Calculated properties

| compound | case | theory | remark | length of the Si–O bond [Å] | minimum Si–Ge bond length [Å] | largest bond length d(Si–Ge) [Å] | shortest Si–O bond length to the adsorbate [Å] | longest Si–O(ads) bond length [Å] |
|---|---|---|---|---|---|---|---|---|
| OH/H-terminated Si0.5Ge0.5(100) (OH on Si and H on Ge of each dimer, alternating sides along the row) | surface Si atom (bonded to O and 2 Ge, and to 2 O of the adsorbate; 0.8 Å below the adsorbate-free surface's top heavy atom) beside intact adsorbed RuO4, adsorbed at an areal density of 0.82/nm² | r2SCAN+rVV10 | one random arrangement of the alloy; at best metastable, as a reacted form is lower; a bond of the surface opens | 1.77 | 2.46 | 2.53 | 1.68 | 1.75 |